{"compound": "Ca8MgAu2", "space_group": "C2/m", "method": "r²SCAN", "interband ε2 (0.5 eV)": 96, "interband ε2 (0.75 eV)": 53, "interband ε2 (1 eV)": 32, "interband ε2 (1.25 eV)": 18, "interband ε2 (1.5 eV)": 12, "interband ε2 (2 eV)": 6.9}
{"compound": "Sr3Pd3Zn2", "space_group": "Cmcm", "method": "r²SCAN", "interband ε2 (3 eV)": 7.9, "interband ε2 (5 eV)": 3.3}
{"compound": "ScRh2Sb2", "space_group": "Pmmn", "method": "r²SCAN", "interband ε2 (0.5 eV)": 33, "interband ε2 (0.75 eV)": 34, "interband ε2 (1 eV)": 26, "interband ε2 (1.25 eV)": 20, "interband ε2 (1.5 eV)": 22, "interband ε2 (2 eV)": 18}
{"compound": "Ba2NiRhSn4", "space_group": "Amm2", "method": "r²SCAN", "interband ε2 (0.5 eV)": 42, "interband ε2 (0.75 eV)": 23, "interband ε2 (1 eV)": 18, "interband ε2 (1.25 eV)": 16, "interband ε2 (1.5 eV)": 12, "interband ε2 (2 eV)": 11}
{"compound": "TiCrC", "space_group": "P-62m", "method": "r²SCAN", "interband ε2 (3 eV)": 20, "interband ε2 (5 eV)": 11}
{"compound": "YPd7Te2", "space_group": "I4/mmm", "method": "r²SCAN", "interband ε2 (0.5 eV)": 32, "interband ε2 (0.75 eV)": 26, "interband ε2 (1 eV)": 26, "interband ε2 (1.25 eV)": 20, "interband ε2 (1.5 eV)": 27, "interband ε2 (2 eV)": 20}
{"compound": "Pd2Pt5In", "space_group": "Pbam", "method": "r²SCAN", "interband ε2 (0.5 eV)": 148, "interband ε2 (0.75 eV)": 91, "interband ε2 (1 eV)": 61, "interband ε2 (1.25 eV)": 44, "interband ε2 (1.5 eV)": 33, "interband ε2 (2 eV)": 21}
{"compound": "Ca3In2Ge3", "space_group": "Cmcm", "method": "r²SCAN", "interband ε2 (3 eV)": 16, "interband ε2 (5 eV)": 5.8}
{"compound": "CrFe2Co", "space_group": "P4/mmm", "method": "r²SCAN", "interband ε2 (0.5 eV)": 14, "interband ε2 (0.75 eV)": 16, "interband ε2 (1 eV)": 15, "interband ε2 (1.25 eV)": 30, "interband ε2 (1.5 eV)": 46, "interband ε2 (2 eV)": 41}
{"compound": "CuAl3", "space_group": "Pnma", "method": "r²SCAN", "interband ε2 (3 eV)": 15, "interband ε2 (5 eV)": 3.6}
{"compound": "SrCu3Rh4O12", "space_group": "Im-3", "method": "r2SCAN+U", "interband ε2 (3 eV)": 8.8, "interband ε2 (5 eV)": 5.6}
{"compound": "Mn2FePd5", "space_group": "I4/mmm", "method": "r²SCAN", "interband ε2 (3 eV)": 17, "interband ε2 (5 eV)": 5.7}
{"compound": "ordered Hf0.5Ti0.5Mn", "space_group": "P4/mmm", "method": "r²SCAN", "interband ε2 (3 eV)": 14, "interband ε2 (5 eV)": 10}
{"compound": "CaMn3Ga4O12", "space_group": "Im-3", "method": "r2SCAN+U", "interband ε2 (0.5 eV)": 9.3, "interband ε2 (0.75 eV)": 3.1, "interband ε2 (1 eV)": 1.8, "interband ε2 (1.25 eV)": 1.1, "interband ε2 (1.5 eV)": 1.1, "interband ε2 (2 eV)": 0.26}
{"compound": "romarchite (tin monoxide)", "method": "r2SCAN+rVV10", "interband ε2 (3 eV)": 10, "interband ε2 (5 eV)": 9.5}
{"compound": "Ca2PtSn2", "space_group": "C2/m", "method": "r²SCAN", "interband ε2 (0.5 eV)": 28, "interband ε2 (0.75 eV)": 20, "interband ε2 (1 eV)": 15, "interband ε2 (1.25 eV)": 14, "interband ε2 (1.5 eV)": 16, "interband ε2 (2 eV)": 13}